Calculated properties

aluminum and tantalum co-doped Hf0.5Zr0.5O2, antipolar orthorhombic phase (Pbca), at 6.25% and 6.25% of cation sites, respectively, fully relaxed, single Hf14Zr14Al2Ta2O64 SQS / HSE06 on r2SCAN+rVV10 geometries (remark: not checked against measurements) / total energy relative to the ferroelectric orthorhombic phase (Pca21): 13.4 meV per formula unit
P21/c monoclinic HfO2 with 6.25% Al and 3.12% Ti cation-site substitution and 1.56% compensating O-site vacancies, fully relaxed, single Hf29Al2TiO63 SQS / HSE06 on r2SCAN+rVV10 geometries (remark: not checked against measurements) / total energy relative to the ferroelectric orthorhombic phase (Pca21): -63.5 meV per formula unit
non-polar orthorhombic Pbcn polymorph of Hf0.5Zr0.5O2 with 3.12 cat.% Ge and uncompensated vacancies on 1.56% of O sites, fully relaxed, single Zr16Hf15GeO63 SQS / DFT (PBEsol) (remark: not checked against measurements) / total energy relative to the ferroelectric orthorhombic phase (Pca21): 93.3 meV per formula unit
t-phase HfO2 (P42/nmc) with 9.38% Mn (cation-site basis) and 4.69% compensating O vacancies (O-site basis), fully relaxed, single Hf29Mn3O61 SQS / DFT (PBEsol) (remark: the same calculation in r2SCAN+rVV10 missed its lab check; the polar phase is strongly distorted; the tetragonal cell is distorted, and is tetragonal only on average) / total energy relative to the ferroelectric orthorhombic phase (Pca21): -11.2 meV per formula unit
P21/c monoclinic phase of ZrO2 with In dopants on 3.12% of cation sites and Nb co-dopants on 3.12%, fully relaxed, single Zr30InNbO64 SQS / r2SCAN+rVV10 (remark: not checked against measurements) / total energy relative to the ferroelectric orthorhombic phase (Pca21): -31.6 meV per formula unit
t-phase Hf0.5Zr0.5O2 (P42/nmc) with 6.25% Sm (cation-site basis) and 1.56% compensating O vacancies (O-site basis), fully relaxed, single Hf15Zr15Sm2O63 SQS / r2SCAN+rVV10 (remark: this method missed its lab check; the tetragonal cell is distorted, and is tetragonal only on average) / total energy relative to the ferroelectric orthorhombic phase (Pca21): 14.8 meV per formula unit
monoclinic (P21/c) Hf0.25Zr0.75O2 with uncompensated vacancies on 1.56% of the O sites, stress-free, one quasi-random Zr24Hf8O63 cell / DFT (PBEsol) (remark: not checked against measurements) / total energy relative to the ferroelectric orthorhombic phase (Pca21): -47.9 meV per formula unit
tetragonal P42/nmc phase of ZrO2 with Ge on 6.25% of the cation sublattice and charge-uncompensated vacancies on 1.56% of the O sublattice, fully relaxed, single Zr30Ge2O63 SQS / HSE06 on r2SCAN+rVV10 geometries (remark: the same calculation in r2SCAN+rVV10 missed its lab check) / total energy relative to the ferroelectric orthorhombic phase (Pca21): -11.9 meV per formula unit
Hf0.5Zr0.5O2:Gd,Si (antipolar Pbca, Gd = 6.25% of cations, Si = 3.12% of cations, compensating V_O = 1.56% of O sites), fully relaxed, single Zr15Hf14Gd2SiO63 SQS / DFT (PBEsol) (remark: not checked against measurements) / total energy relative to the ferroelectric orthorhombic phase (Pca21): -4.3 meV per formula unit
monoclinic HfO2 (P21/c) containing V substituents at 12.5% of cation sites, with charge neutrality kept by cation vacancies at 3.12% of cation sites, fully relaxed, single Hf27V4O64 SQS / DFT (PBEsol) (remark: not checked against measurements) / total energy relative to the ferroelectric orthorhombic phase (Pca21): -63.6 meV per formula unit
non-polar orthorhombic (Pbcn) HfO2 with Zr on 75% of the cation sites, with the dopants filling adjacent cation planes in turn, normal to the polar phase's c axis, variable-cell relaxation to zero stress, Zr24Hf8O64 supercell / DFT (PBEsol) (remark: not checked against measurements) / total energy relative to the ferroelectric orthorhombic phase (Pca21): 96.3 meV per formula unit
antipolar orthorhombic (Pbca) ZrO2 with Ta on 12.5% of the cation sites and N on 6.25% of the anion sites, stress-free, one quasi-random Zr28Ta4O60N4 cell / DFT-LDA (remark: not checked against measurements) / total energy relative to the ferroelectric orthorhombic phase (Pca21): -7.6 meV per formula unit
antipolar orthorhombic (Pbca) HfO2 with Al on 3.12% of the cation sites, Sc on 3.12% of the cation sites and compensating vacancies on 1.56% of the O sites, stress-free, one quasi-random Hf30AlScO63 cell / DFT (PBEsol) (remark: not checked against measurements) / total energy relative to the ferroelectric orthorhombic phase (Pca21): -12.5 meV per formula unit
non-polar Pbcn phase of Hf0.5Zr0.5O2 with 6.25% of the cations replaced by Ce, fully relaxed, single Hf15Zr15Ce2O64 SQS / r2SCAN+rVV10 (remark: not checked against measurements) / total energy relative to the ferroelectric orthorhombic phase (Pca21): 86.8 meV per formula unit
Y-substituted m-phase HfO2 (P21/c) with an Y cation fraction of 12.5% and a compensating O-vacancy fraction of 3.12%, fully relaxed, single Hf28Y4O62 SQS / r2SCAN+rVV10 (remark: not checked against measurements) / total energy relative to the ferroelectric orthorhombic phase (Pca21): -19.7 meV per formula unit
Y/F co-doped o-Hf0.5Zr0.5O2 (nonpolar Pbcn, Y on 6.25% of cation sites, F on 3.12% of anion sites), fully relaxed, single Hf15Zr15Y2O62F2 SQS / r2SCAN+rVV10 (remark: not checked against measurements) / total energy relative to the ferroelectric orthorhombic phase (Pca21): 98.1 meV per formula unit
Ca-substituted m-phase HfO2 (P21/c) with a Ca cation fraction of 9.38% and a compensating O-vacancy fraction of 4.69%, fully relaxed, single Hf29Ca3O61 SQS / r2SCAN meta-GGA (remark: not checked against measurements; the polar phase is strongly distorted; a more distorted form of the stress-free polar phase is lower) / total energy relative to the ferroelectric orthorhombic phase (Pca21): -21.7 meV per formula unit
Er-substituted m-phase ZrO2 (P21/c) with an Er cation fraction of 12.5% and a compensating O-vacancy fraction of 3.12%, fully relaxed, single Zr28Er4O62 SQS / DFT-LDA (remark: not checked against measurements; a more distorted form of the stress-free polar phase is lower) / total energy relative to the ferroelectric orthorhombic phase (Pca21): -32.7 meV per formula unit
La-substituted m-phase Hf0.5Zr0.5O2 (P21/c) with a La cation fraction of 6.25% and a compensating O-vacancy fraction of 1.56%, fully relaxed, single Hf15Zr15La2O63 SQS / HSE06 on r2SCAN+rVV10 geometries (remark: not checked against measurements) / total energy relative to the ferroelectric orthorhombic phase (Pca21): -34.9 meV per formula unit
P21/c monoclinic phase of Hf0.5Zr0.5O2 with Sc dopants on 3.12% of cation sites and Ta co-dopants on 3.12%, fully relaxed, single Hf15Zr15ScTaO64 SQS / DFT (PBEsol) (remark: not checked against measurements) / total energy relative to the ferroelectric orthorhombic phase (Pca21): -57.0 meV per formula unit
antipolar orthorhombic (Pbca) HfO2 with Al on 3.12% of the cation sites, Gd on 3.12% of the cation sites and compensating vacancies on 1.56% of the O sites, stress-free, one quasi-random Hf30AlGdO63 cell / DFT (PBEsol) (remark: not checked against measurements) / total energy relative to the ferroelectric orthorhombic phase (Pca21): -17.4 meV per formula unit
ZrO2 in the tetragonal P42/nmc phase with 3.12% indium and 3.12% tantalum substitution on the cation sublattice, fully relaxed, single Zr30InTaO64 SQS / DFT-LDA (remark: the same calculation in r2SCAN+rVV10 missed its lab check) / total energy relative to the ferroelectric orthorhombic phase (Pca21): 15.2 meV per formula unit
monoclinic (P21/c) ZrO2 with La on 6.25% of the cation sites and Nb on 6.25% of the cation sites, stress-free, one quasi-random Zr28La2Nb2O64 cell / r2SCAN meta-GGA (remark: not checked against measurements) / total energy relative to the ferroelectric orthorhombic phase (Pca21): -30.4 meV per formula unit
Y,Ga-codoped t-ZrO2 (P42/nmc) with 3.12% Y and 3.12% Ga on the cation sublattice and 1.56% of O sites vacant for charge compensation, fully relaxed, single Zr30YGaO63 SQS / r2SCAN+rVV10 (remark: this method missed its lab check) / total energy relative to the ferroelectric orthorhombic phase (Pca21): -7.0 meV per formula unit